Computed values

## Al2ZnP2I2 [Fmm2], sheet, 1L nanosheet
PBE+D3(BJ) results
average nearest-neighbour interatomic distance: 2.411 angstrom
height difference Δz between the highest and lowest atoms: 3.365 angstrom
lattice constant a: 7.684 angstrom
length of lattice vector b: 8.054 angstrom

## Fe2Co, (001) film, about 12 Å thick ({110} on the underlying cubic axes), with Ru for the outermost Fe
DFT (PBE) results
average nearest-neighbour interatomic distance: 2.451 angstrom
height difference Δz between the highest and lowest atoms: 10.31 angstrom
nearest-neighbor distance between a substituted site and the rest of the film: 2.577 angstrom

## lautite (CuAsS), (100) slab, film thickness 11.2 Å
DFT-LDA results
average nearest-neighbour interatomic distance: 2.221 angstrom
separation of the film's two opposite outermost atomic planes: 9.507 angstrom
shortest interatomic distance d_min: 2.176 angstrom

## NiFe2 (010) surface [Immm], film thickness 5.1 Å
DFT (PBEsol) results
average nearest-neighbour interatomic distance: 2.443 angstrom
separation of the film's two opposite outermost atomic planes: 3.375 angstrom
shortest interatomic distance d_min: 2.426 angstrom

## WN (10-10) surface [P63mc], film thickness 7.5 Å
DFT-LDA results
remark: doubtful
average nearest-neighbour interatomic distance: 1.947 angstrom
shortest interatomic distance d_min: 1.892 angstrom

## ordered AlP0.5Sb0.5 (11-20) surface [P3m1], film thickness 12.3 Å
DFT (PBEsol) results
average nearest-neighbour interatomic distance: 2.426 angstrom
separation of the film's two opposite outermost atomic planes: 11.43 angstrom
shortest interatomic distance d_min: 2.313 angstrom

## zircon-type ScPO4 (110) surface, film thickness 7.0 Å
DFT (PBEsol) results
average nearest-neighbour interatomic distance: 1.646 angstrom
separation of the film's two opposite outermost atomic planes: 6.459 angstrom
shortest interatomic distance d_min: 1.543 angstrom

## anti-CdI2-type Ti2O (10-11) surface, film thickness 11.4 Å
DFT (PBE) results
average nearest-neighbour interatomic distance: 2.095 angstrom
separation of the film's two opposite outermost atomic planes: 9.435 angstrom
shortest interatomic distance d_min: 2.061 angstrom

## BiInCuZr (100) surface [P4/nmm], film thickness 8.4 Å
DFT (PBE) results
average nearest-neighbour interatomic distance: 2.787 angstrom
separation of the film's two opposite outermost atomic planes: 7.401 angstrom
shortest interatomic distance d_min: 2.528 angstrom

## Ga3Al2As2Sb3 [Cm], (010) surface, 8.4 Å film
DFT (PBEsol) results
average nearest-neighbour interatomic distance: 2.506 angstrom
separation of the film's two opposite outermost atomic planes: 7.118 angstrom
shortest interatomic distance d_min: 2.427 angstrom

## AlAuC2N4 (010) surface [C2/m], film thickness 7.9 Å
DFT (PBE) results
average nearest-neighbour interatomic distance: 1.419 angstrom
separation of the film's two opposite outermost atomic planes: 7.293 angstrom
shortest interatomic distance d_min: 1.179 angstrom

## InSb-I (110) surface, film thickness 18.8 Å
DFT (PBE) results
average nearest-neighbour interatomic distance: 2.863 angstrom
separation of the film's two opposite outermost atomic planes: 17.00 angstrom
shortest interatomic distance d_min: 2.845 angstrom

## AlNiRuTi (110) surface [P4mm], film thickness 6.5 Å
DFT (PBE) results
average nearest-neighbour interatomic distance: 2.520 angstrom
separation of the film's two opposite outermost atomic planes: 4.454 angstrom
shortest interatomic distance d_min: 2.423 angstrom

## NbP (110) surface [I41md], film thickness 4.7 Å
DFT (PBEsol) results
average nearest-neighbour interatomic distance: 2.485 angstrom
separation of the film's two opposite outermost atomic planes: 3.775 angstrom
shortest interatomic distance d_min: 2.452 angstrom

## W2TiCN2 (11-20) surface [P-6m2], film thickness 4.3 Å
DFT (PBEsol) results
average nearest-neighbour interatomic distance: 2.034 angstrom
separation of the film's two opposite outermost atomic planes: 2.687 angstrom
shortest interatomic distance d_min: 1.973 angstrom

## LiRuGa2 [Fm-3m], (110) surface, 6.4 Å film
DFT (PBE) results
average nearest-neighbour interatomic distance: 2.589 angstrom
separation of the film's two opposite outermost atomic planes: 4.614 angstrom
shortest interatomic distance d_min: 2.543 angstrom